Computed values

(110)-oriented tetragonal WGeSi surface in P4/mmm, tetragonal, 6.9 Å film
functional: GGA-PBEsol
work function: 4.42 eV

TaMoSe3S, 2D sheet
functional: GGA-PBEsol
remark: doubtful
work function: 5.59 eV

LaAu in Cmcm, (010) surface, 17.0 Å film
functional: revPBE
work function: 1.72 eV

(101)-oriented tetragonal RuNiSi4 surface in P4/mmm, tetragonal, 9.6 Å film
functional: GGA-PBE
work function: 4.97 eV

SiTe2 in P-3m1, sheet, 3 layers
functional: PBE+D3(BJ)
work function: 4.73 eV

(100)-oriented monoclinic HfZr2Ti3N6 surface in C2/m, monoclinic, 4.7 Å film
functional: r²SCAN
work function: 2.96 eV

TaNb in Pm-3m, (110) surface, 9.3 Å film
functional: GGA-PBEsol
work function: 4.74 eV

PdAg2, thin (001)-oriented layer, about 9 Å thick ({110} on the underlying cubic axes)
functional: LDA
work function: 4.85 eV

ZrS, (10-10) film, about 12 Å thick, with N for the outermost S
functional: r²SCAN
work function: 2.87 eV

(0001)-oriented α-bismuth surface, 11.6 Å film
functional: LDA
remark: doubtful
work function: 4.39 eV
experiment: Bi (rhombohedral, R-3m): work function = 4.34 eV

fluorite-type PtAl2 in Fm-3m, (111) surface, 6.8 Å film
functional: PBEsol+SOC
work function: 4.21 eV

Pd2GeSi in Pmn21, (100) surface, 6.9 Å film
functional: GGA-PBE
work function: 4.53 eV

ZrTaN2 in C2/m, (010) surface, 7.6 Å film
functional: GGA-PBEsol
work function: 3.89 eV

Nb2AsP in Pc, (010) surface, 9.6 Å film
functional: GGA-PBE
work function: 4.00 eV

rhombohedral antimony arsenide (SbAs) in R3m, rhombohedral, (11-20) surface, 18.3 Å film
functional: PBEsol+D3(BJ)
work function: 4.63 eV

CoNi2Si6 in P-3m1, (11-20) surface, 7.6 Å film
functional: GGA-PBE
work function: 4.86 eV